{"formula": "thermal atomic layer deposition of iridium on Ir(211) from Ir(hfac)(CO)2 followed by O3 and then H2", "case": "doses: 10 Pa for 2 s then 100 Pa for 10 s then 100 Pa for 10 s, with 5 s purges, hfac: hexafluoroacetylacetonate", "xc": "a mean-field microkinetic model on rev-vdW-DF2 (worse than guessing on published processes)", "remark": "this model missed its lab check; every site acts as a step edge in the model; the precursor already loosens a ligand as it lands; the model has no sink for the precursor's carbon, so any that stays limits growth; self-limited growth; the cycles swing, perhaps falsely, and their mean is taken", "net Ir GPC at 200 °C [atoms/nm²]": 4.1}